two-atom system of uncharged S and Re in free space, zero of energy at infinitely separated atoms, lowest electronic state obtained
functional: scalar-relativistic Hartree-Fock
remark: not checked against measurements; lacks spin-orbit coupling, which matters here
V(r = 1 Å): 131.4 eV
V(r = 1.1 Å): 84.42 eV
V(r = 1.2 Å): 54.77 eV
V(r = 1.3 Å): 34.72 eV
V(r = 1.4 Å): 21.81 eV
V(r = 1.5 Å): 13.31 eV

the gas-phase dissociative electron attachment e⁻ + PhOMe → OPh⁻ + CH3, parent molecule: anisole
functional: PBE0-D3(BJ)//ωB97X-D3(BJ)
remark: not checked against measurements
thermodynamic energy threshold E$_{thr}$ at 0 K: 0.48 eV

baddeleyite (zirconium(IV) oxide), Cr on the Zr site (Cr$_\text{Zr}$)
functional: r2SCAN with HSE06 band edges
remark: such peaks were too low in GaN; this method missed its lab check on levels
vertical emission energy for radiative electron capture by the 0 state: 2.21 eV

disilicon dinitride oxide (Si$_2$ON$_2$) (Cmc2$_1$), interstitial Ru (Ru$_\text{i}$)
functional: r2SCAN with HSE06 band edges
remark: a lower state may be missing; such peaks were too low in GaN
peak emission energy E$_{em}$ for hole capture at charge 0 (if radiative): 1.30 eV

amorphous HfSiO4, reaction Si-O + H2 → Si-H + H-O of one molecule with one Si-O bond, at one 1.59 Å bond picked for a low transition state, with the attacked Si bonded to 4 O, and the leaving O to 1 Si and 1 Hf at an angle of 103° to the bond, in the product
functional: r2SCAN+rVV10
remark: a learned potential made the glass; other bonds change too; the attacked bond doesn't fully break
net Bader charge of the silicon atom under attack: 3.18 e
QTAIM charge of the leaving O atom: -1.44 e
Bader charge on the attacking H atom of the molecule: -0.68 e
Bader charge on the transferred H atom: 0.69 e

shorted capacitor of wurtzite Al0.67Sc0.33N (0001) on Pt(111) and under Ti-ended TiN(111), 8 cation planes thick, ordered alloy with zigzag chains of the rarer cation, fcc Pt and rock-salt TiN strained to fit the film, abrupt single-domain model, polarized toward the top interface
functional: r2SCAN+rVV10
remark: the same calculation in HSE06 missed its lab check; the top electrode is strained by up to 5.6%
electron barrier Φ$_e$ at the interface with negative bound polarization charge: 1.88 eV
electron Schottky barrier height with polarization pointing toward the interface: 1.74 eV
p-type SBH (polarization away from the interface): 1.42 eV
hole barrier height for polarization directed toward the interface: 1.55 eV

CH$_3$CH$_2$CH$_2$CH adsorbed on the N/Ti termination of TiN(100)
functional: rev-vdW-DF2
remark: this method missed its lab check
formation energy relative to CH$_4$(g) and H$_2$(g): 3.46 eV

two-atom system of uncharged Si and P in free space, collision: head-on, energy: CM frame, electronic state: lowest found
functional: scalar-relativistic r2SCAN
remark: not checked against measurements
classical turning point at 1 eV: 1.551 angstrom
classical turning point at 3 eV: 1.493 angstrom
classical turning point at 10 eV: 1.359 angstrom
classical turning point at 30 eV: 1.154 angstrom
classical turning point at 100 eV: 0.855 angstrom
classical turning point at 300 eV: 0.615 angstrom

the reaction CHCHCCHCH* → CHCHC* + C2H2* on Si-terminated PtSi(011) (axes b < a < c)
functional: harmonic transition-state theory on optB88-vdW//rev-vdW-DF2
remark: the same calculation in rev-vdW-DF2 missed its lab check on barriers; a lower minimum than the products' lies just after the saddle
log10 k$_b$ (s⁻¹ per site, unit coverages) at 300 °C: 1.3

the gas-phase reaction CH2CHCHCCH2 → CH2CHCCCH2 + H
functional: r2SCAN-D4//PBE0-D3(BJ)
remark: not checked against measurements
molar enthalpy of reaction at 298 K: 333.4 kJ mol⁻¹

HexSH adsorbed on Si(100)-(2×1), with one OH and one H on each dimer, and every OH on the same side of the row, coverage 0.85 per nm², intact
functional: r2SCAN+rVV10
length of the shortest S-H···O H-bond, measured from the adsorbate H atom to the acceptor: 2.18 angstrom

PdNiTe (Pnma), crystal structure from r²SCAN, cell edges b, c, a in order of increasing length
functional: HSE06 + Boltzmann transport with a constant mean free path
remark: the same calculation in r2SCAN missed its lab check
normal Hall coefficient at 295 K (low field along a, negative for n-type conduction): -3.54 ×10⁻¹⁰ m³/C
ordinary Hall effect (OHE) coefficient in a weak b-axis magnetic field at 295 K (negative for electrons): -7.22 ×10⁻¹⁰ m³/C
low-field ordinary Hall coeff. (295 K, B ∥ c, n-type negative): 1.08 ×10⁻¹⁰ m³/C
orientationally averaged weak-field ordinary Hall coefficient at 295 K: -3.23 ×10⁻¹⁰ m³/C

metallic silver (Ag) (Fm-3m), substitutional In-Pt pair (both on Ag sites), supercell of 108 sites, pair distance 5.03 Å, ideal sites 5.03 Å apart, 2 shared host neighbours
functional: RPBE on rescaled r2SCAN geometries
remark: the same calculation in r2SCAN missed its lab check on indium's pairs in Cu and Ag; may not be converged with the k-mesh
binding energy (positive for attraction): -0.017 eV

aqueous conversion of [Cu(C7H3NO4)(H2O)2] (square pyramidal, doublet, ligand bound by 2 carboxyl O and 1 ring N) to [Cu(C7H3NO4)(H2O)3] (octahedral, doublet, ligand bound by 2 carboxyl O and 1 ring N), balanced by liquid water; ligand, in any protonation state: dipicolinate
functional: PBE0-D3(BJ)/SMD//B3LYP-D4 with no outer waters
remark: not checked against measurements
ΔG°(25 °C): 8.5 kJ mol⁻¹

amorphous InGaZnO$_4$ quenched at 3 K/ps, 24 In atoms, quenched structure 5, no defects
functional: r²SCAN
remark: not checked against measurements; a learned potential made the glass
mean initial-state In 1s BE shift of the 14 atoms with 5 O nearest neighbors (vs. the overall In mean): 0.07 eV
mean initial-state In 1s BE shift of the 9 atoms with 6 O nearest neighbors (vs. the overall In mean): -0.20 eV

cluster of 5 Pt atoms on the clean (100) surface of distorted cubic TaN, lowest-lying isomer found, unreacted with the support
functional: GGA-PBEsol
remark: the same calculation in r2SCAN+rVV10 missed its lab check; rests on an intact structure that is metastable against reacting with the surface; a soft, vacancy-free slab, unlike the real crystal
single-atom removal energy, referenced to an isolated adatom on the surface: 1.09 eV
energy required to break up into separate 3- and 2-atom clusters on the surface: 1.25 eV